Q: What does DFT (PBE) give for clinopyroxene MgGeO3 (001) (C2/c) (7.6 Å thick layer) (remark: doubtful: it includes the strain energy of another functional's geometry)?
A: The surface energy is 1.24 J/m2.

Q: What does DFT (PBEsol) give for VScB2 (010) (P21/m) (7.6 Å thick layer)?
A: The surface energy is 2.91 J/m2.

Q: What does r²SCAN+rVV10 give for L12 GaFe3 (111) (4.2 Å thick layer) (remark: doubtful: it includes the strain energy of another functional's geometry)?
A: The surface energy is 2.21 J/m2.

Q: What does MACE-MPA-0 (machine-learned potential) give for the (101) surface of ZnIn2 (I4/mcm) (4.2 Å film)?
A: The surface energy is 0.47 J/m2.

Q: What does DFT (PBE) give for rock-salt TiN (001) (4.2 Å thick layer)?
A: The surface energy is 1.31 J/m2.

Task: estimate the PET-OMat-S (machine-learned potential) result for Ni3Pt2 (001) (C2/m) (4.2 Å thick layer).
Answer: surface energy 2.15 J/m2

Task: estimate the MACE-MPA-0 (machine-learned potential) result for the (100) surface of TiPtSi2 (Pmn21) (6.1 Å film).
Answer: surface energy 1.19 J/m2

Task: estimate the DFT (PBE) result for VTiO4 (100) (Pmn21) (5.8 Å thick layer).
Answer: surface energy 0.88 J/m2

Q: What does CHGNet 0.3.0 (machine-learned potential) give for CoSc3C4 (100) (Immm) (3.4 Å thick layer)?
A: The surface energy is 1.32 J/m2.

Task: estimate the rev-vdW-DF2 result for NbScC2 (11-20) (R-3m) (9.6 Å thick layer) (remark: doubtful: it includes the strain energy of another functional's geometry).
Answer: surface energy 3.21 J/m2

Task: estimate the PET-MAD-S 1.6 (machine-learned potential) result for WC-type NbN (11-20) (P-6m2) (10.4 Å thick layer).
Answer: surface energy 3.30 J/m2

Task: estimate the DFT (LDA) result for a (110)-oriented surface of potarite (HgPd) (12.7 Å thick layer).
Answer: surface energy 1.20 J/m2